DFT results

ThTeF₂ (space group Pmmn) / GGA-PBEsol / ΔH_f -3.00 eV per atom
C₁₄H₂₀AgF₁₂N₂O₂ (space group P2/c) / r²SCAN+D4 / ΔH_f -0.73 eV per atom
C₂H₆Mg (space group P2₁/c) / RPA@r²SCAN / ΔH_f -0.06 eV per atom
CH7P7O4 (space group Pc) / r²SCAN+D3(BJ) / ΔH_f -0.40 eV per atom
ordered Cd₀.₅Zn₀.₅Se (space group Pmc2₁) / HSE / ΔH_f -0.80 eV per atom
ZrW₂CrC₄ (space group R3m) / MACE-MPA-0 (machine-learned potential) / ΔH_f -0.09 eV per atom
TiW₂NiSi₄ (space group Pm) / OFR2 (remark: doubtful: it includes the strain energy of another functional's geometry) / ΔH_f -0.19 eV per atom
RuPtCuAl (space group F4̄3m) / HSE (remark: doubtful) / ΔH_f -0.25 eV per atom
CaVF₅ (space group Immm) / GGA-PBEsol (remark: not the ground state; doubtful: it relaxed to a cell whose proportions differ from the given one's by over 8%) / ΔH_f -3.29 eV per atom
magnesium indium oxide (space group Cmce) / HSE / ΔH_f -1.84 eV per atom
CaLaGaPb (space group Amm2) / PET-OMat-S (machine-learned potential) / ΔH_f -0.54 eV per atom
Cu₅AgSe (space group P4/mmm) / r²SCAN / ΔH_f 0.08 eV per atom